PdTl2I2Cl4 [#12]
functional: r2SCAN + spin-orbit coupling
valence-band spin splitting Δ_v: 0.00 meV
spin-splitting coefficient α_VB: 0.00 eV Å
CB spin splitting: 0.00 meV
linear spin-splitting coefficient of the conduction band: 0.00 eV Å

AuS2Cl2 [#2]
functional: r2SCAN + spin-orbit coupling
valence-band spin splitting Δ_v: 0.00 meV
spin-splitting coefficient α_VB: 0.00 eV Å
CB spin splitting: 0.00 meV
linear spin-splitting coefficient of the conduction band: 0.00 eV Å

C10H24Ga2I6P2 [P-1]
functional: r2SCAN + spin-orbit coupling
valence-band spin splitting Δ_v: 0.00 meV
spin-splitting coefficient α_VB: 0.00 eV Å
CB spin splitting: 0.00 meV
linear spin-splitting coefficient of the conduction band: 0.00 eV Å

C10H9BrN2O3 [#2]
functional: r2SCAN + spin-orbit coupling
valence-band spin splitting Δ_v: 0.00 meV
spin-splitting coefficient α_VB: 0.00 eV Å
CB spin splitting: 0.00 meV
linear spin-splitting coefficient of the conduction band: 0.00 eV Å

BiAgSe2 [#164]
functional: r2SCAN + spin-orbit coupling
valence-band spin splitting Δ_v: 0.00 meV
spin-splitting coefficient α_VB: 0.00 eV Å
CB spin splitting: 0.00 meV
linear spin-splitting coefficient of the conduction band: 0.00 eV Å

TlN2H6F [#15]
functional: r2SCAN + spin-orbit coupling
valence-band spin splitting Δ_v: 0.00 meV
spin-splitting coefficient α_VB: 0.00 eV Å
CB spin splitting: 0.00 meV
linear spin-splitting coefficient of the conduction band: 0.00 eV Å

LaLi3I6 [#5]
functional: r2SCAN + spin-orbit coupling
valence-band spin splitting Δ_v: 0.00 meV
CB spin splitting: 3 meV

C32H24N2O8Rh2 [#12]
functional: r2SCAN + spin-orbit coupling
valence-band spin splitting Δ_v: 0.00 meV
spin-splitting coefficient α_VB: 0.00 eV Å
CB spin splitting: 0.00 meV
linear spin-splitting coefficient of the conduction band: 0.00 eV Å

NbAc2NaO6 [#14]
functional: r2SCAN + spin-orbit coupling
valence-band spin splitting Δ_v: 0.00 meV
spin-splitting coefficient α_VB: 0.00 eV Å
CB spin splitting: 0.00 meV
linear spin-splitting coefficient of the conduction band: 0.00 eV Å

C6H8CdCl2N2 [#11]
functional: r2SCAN + spin-orbit coupling
valence-band spin splitting Δ_v: 0.00 meV
spin-splitting coefficient α_VB: 0.00 eV Å
CB spin splitting: 0.00 meV
linear spin-splitting coefficient of the conduction band: 0.00 eV Å

Mo3CsI3Cl4 [#163]
functional: r2SCAN + spin-orbit coupling
valence-band spin splitting Δ_v: 0.00 meV
spin-splitting coefficient α_VB: 0.00 eV Å
CB spin splitting: 0.00 meV
linear spin-splitting coefficient of the conduction band: 0.00 eV Å

C14H12Cl6Si2 [#2]
functional: r2SCAN + spin-orbit coupling
valence-band spin splitting Δ_v: 0.00 meV
spin-splitting coefficient α_VB: 0.00 eV Å
CB spin splitting: 0.00 meV
linear spin-splitting coefficient of the conduction band: 0.00 eV Å

C18H11IN2O [#2]
functional: r2SCAN + spin-orbit coupling
valence-band spin splitting Δ_v: 0.00 meV
spin-splitting coefficient α_VB: 0.00 eV Å
CB spin splitting: 0.00 meV
linear spin-splitting coefficient of the conduction band: 0.00 eV Å

KCsAsP2 [#69]
functional: r2SCAN + spin-orbit coupling
valence-band spin splitting Δ_v: 0.00 meV
spin-splitting coefficient α_VB: 0.00 eV Å
CB spin splitting: 0.00 meV
linear spin-splitting coefficient of the conduction band: 0.00 eV Å

InAlF6 [P-31c]
functional: r2SCAN + spin-orbit coupling
valence-band spin splitting Δ_v: 0.00 meV
spin-splitting coefficient α_VB: 0.00 eV Å
CB spin splitting: 0.00 meV
linear spin-splitting coefficient of the conduction band: 0.00 eV Å

TiNa4S4 [#114]
functional: r2SCAN + spin-orbit coupling
valence-band spin splitting Δ_v: 18 meV
CB spin splitting: 0.00 meV